According to DFT-r2SCAN, Sr2RhIr3As4 (space group P-4m2) has a principal EFG component V_zz at the Rh site of -1.64 ×10²¹ V/m².
At the r2SCAN with HSE06 band edges level, a lithium interstitial (Liᵢ) in Ba₃(PO₄)₂ (barium orthophosphate) (space group R-3m, rhombohedral) (remark: further charges may be stable) shows a number of unpaired electrons in the +1 charge state of 0.00 and a number of unpaired electrons in the 0 charge state of 1.
At the r2SCAN+rVV10 level, ScNb6Cl18 (space group R-3) shows a V/N of 24.2 A^3/atom.
According to DFT-r2SCAN, the 197Au Mössbauer spectrum of Na₆PdAu₂ (space group R-3m, rhombohedral) has a quadrupolar splitting for Au of -2.27 mm/s, a principal EFG component V_zz at the Au site of -21.4 ×10²¹ V/m² and a (V_xx − V_yy)/V_zz at the Au site of 0.00.
At the r2SCAN+rVV10 level, the interface between Tl (0001) and Mo₂C (101) (ζ-Fe2N type) shows a W_sep of 1.75 J/m2.
According to r2SCAN + spin-orbit coupling, PbCl2-type ThS2 (space group Pnma) has an intrinsic a-axis conductivity per unit relaxation time (σ_a/τ) at T = 600 K of 7.6e-06 ×10¹⁸ per Ω m s, a σ_bb/τ at zero doping and T = 600 K of 6.9e-06 ×10¹⁸ per Ω m s and an undoped electrical conductivity over relaxation time along the c axis at 600 K of 9.3e-06 ×10¹⁸ per Ω m s.
According to r2SCAN + spin-orbit coupling, NbW₃Fe₈ (space group P3m1, trigonal) has a m_L(Nb) with spins along the c direction of 0.014 μ_B and a m_L(Nb) with spins along the a direction of -0.009 μ_B.
At the DFT-r2SCAN level, the 197Au Mössbauer spectrum of AuInGa (space group P4/nmm, tetragonal) shows a quadrupolar splitting for Au of 0.16 mm/s, a principal EFG component V_zz at the Au site of 1.47 ×10²¹ V/m² and a (V_xx − V_yy)/V_zz at the Au site of 0.00.
According to r2SCAN + spin-orbit coupling, B2 CoAl (space group Pm-3m) has a MAE/V of 0.11 MJ/m³ and a magnetic anisotropy ΔE of 0.015 meV per magnetic atom.
According to r2SCAN shifted to the HSE06 gap, CaAgCuF₆ (space group P-31c, trigonal) has an ideal solar cell efficiency η (thickness L = 0.5 μm, direct absorption) of 28.5 %.
At the DFT-r2SCAN level, the GaSb (110)–PdTe₂ interface shows an interfacial energy γ of 0.38 J/m2.
At the DFT-r2SCAN level, Sr₂Ir₂ZnGa (space group Ibam, orthorhombic) shows an Ir quadrupolar coupling magnitude of 34.8 MHz and an Ir NQR frequency ν_NQR (highest line) of 19.9 MHz.